Simulation summary

[hybrid DFT (HSE06)] LaTlSeTe (space group R3m, #160): formation energy per atom = -1.48 eV per atom
[SevenNet-0+D3(BJ) (machine-learned potential)] Hf2SnSSe5 (space group Cm, #8): formation energy per atom = -1.09 eV per atom
[DFT (r2SCAN)] Sc5CuSe5S3 (space group Cm, #8): formation energy per atom = -1.82 eV per atom
[DFT (PBEsol)] CdSiSbAs (space group I2_12_12_1, #24): formation energy per atom = 0.02 eV per atom
[MACE-MPA-0 (machine-learned potential)] NbNi2 (space group I4/mmm, #139): formation energy per atom = -0.26 eV per atom
[SOGGA] NiMoAlB2 (space group C2/m, #12): formation energy per atom = -0.25 eV per atom
[vdW-DF3-opt2] Al4PN3 (space group Pm-3m, #221): formation energy per atom = -0.63 eV per atom
[r²SCAN+D3(BJ)] SnPtS3Se (space group Cm, #8), nanosheet, 1L: formation energy per atom = -0.46 eV per atom
[LAK] Ca2MoO5 (space group C2) (remark: doubtful: it includes the strain energy of another functional's geometry): formation energy per atom = -2.87 eV per atom
[DFT (PBEsol)] SrAl2Te4 (space group I422, #97): formation energy per atom = -0.80 eV per atom
[DFT (PBEsol)] Fe5Rh (space group C2/m): formation energy per atom = 0.02 eV per atom
[revTPSS] AlBiO3 (space group C2/m, #12) (remark: doubtful: it includes the strain energy of another functional's geometry): formation energy per atom = -2.12 eV per atom
[DFT (r2SCAN)] Sc2Zr2SeS5 (space group Pm, #6): formation energy per atom = -1.94 eV per atom
[WC] Lu2Cu2SrPbSe6 (space group Amm2, #38): formation energy per atom = -1.30 eV per atom
[hybrid DFT (HSE06)] MgCuSb (space group P6_3mc, #186) (remark: doubtful: it includes the strain energy of another functional's geometry): formation energy per atom = -0.32 eV per atom
[DFT (r2SCAN)] Pd6CoAl2 (space group Fmmm, #69) (remark: doubtful: the run may have ended in a false, metastable or unconverged electronic or spin state): formation energy per atom = -0.53 eV per atom
[DFT (r2SCAN)] Y5AuCu4 (space group P4/mmm, #123): formation energy per atom = -0.38 eV per atom
[MACE-MPA-0 (machine-learned potential)] Pt2Sn3 (space group R-3c): formation energy per atom = -0.46 eV per atom
[hybrid DFT (HSE06)] ScW5 (space group C2/m, #12): formation energy per atom = 0.17 eV per atom
[DFT (PBEsol)] Cs3RbC4O4 (space group Amm2, #38): formation energy per atom = -0.88 eV per atom
[DFT (PBEsol)] Ca2SnSiO6 (space group C2/m): formation energy per atom = -2.55 eV per atom
[BEEF-vdW] HfSTe (space group P2/m, #10), nanosheet, 1L: formation energy per atom = -1.15 eV per atom
[r²SCAN+rVV10] La2Ni4P3 (space group I-4m2, #119): formation energy per atom = -1.02 eV per atom
[DFT (r2SCAN)] PtPd5Cu6 (space group Cmmm, #65): formation energy per atom = -0.13 eV per atom